DFT results

With HSEsol, we obtain for InSe (Pnnm) a computed direct gap Eg,dir of 1.661 eV. Measurements on InSe (rhombohedral, R3m) find a smallest direct gap of 1.35 eV.
Calculations on Al₃In₂P₄Sb (R3m) with DD-r²SCANH+SOC yield a computed direct gap Eg,dir of 1.325 eV.
Calculations on AsBrSe (R3m) (constrained to the SbSeBr lattice) with DD-r²SCANH yield a computed direct gap Eg,dir of 1.693 eV.
With HSE06 hybrid DFT, we obtain for O₂RbY (P6₃/mmc) (constrained to the CsYO₂ lattice) a computed direct gap Eg,dir of 4.546 eV.
With evGW0@r²SCAN, we obtain for HNaS (I4/m) (+2.4% (001) biaxial strain, out-of-plane dimension fixed) a computed direct gap Eg,dir of 5.394 eV.
Calculations on C₂HgN₂S₂ (P2₁/c) (constrained to the C₂HgN₂Se₂ lattice) with rVV10 yield a computed direct gap Eg,dir of 2.351 eV.
With HSE06 hybrid DFT, we obtain for Ge₅SSeTe₃ (Cm) a computed direct gap Eg,dir of 0.995 eV.
With HSE06 hybrid DFT, we obtain for Ga2AlInAs3Sb (Cm) (+2% biaxial strain in the (100) plane) a computed direct gap Eg,dir of 0.684 eV.